First-principles data

crystal, system, functional, remark, electric quadrupole coupling constant C_Q of the O-17 nucleus [MHz], η (EFG)
InGaZnO4 in a low-density amorphous state at 4.75 g/cm³, "O atom (bonded to 2 In and 1 Ga at 1.83 to 2.14 Å), quenched structure 2, no defects", r2SCAN, such values missed their lab check; a learned potential made the glass, 4.93, 0.35